Computed values

HSE06@PBE predicts that a neutral nitrogen-on-germanium antisite (N_Ge) in monoclinic GeSi2N4 (Cc) (supercell of 28 atoms) has a theoretical energy separation between the highest filled and lowest empty states of 1.259 eV, a total magnetization of the cell of 1 μ_B and a maximum local spin moment of 0.144 μ_B. LDA gives a germanium-on-arsenic substitution (Ge_As) in trigonal B2AlAsSb2 (P3m1) (1 out of 4) (remark: doubtful: it includes the strain energy of another functional's geometry) a ΔE_sub of 1.1 eV. PBEsol gives orthorhombic ordered Sn0.5Si0.5O2(010) (Cmmm) (6.4 Å thick layer) an electron affinity (EA) of 5.9 eV. PBEsol predicts that a thin film exposing the (100) face of Mg5ZnO6 (thickness of about 13 Å, with substitution of the outermost Mg by Cu) has a vacuum work function of 5.4 eV.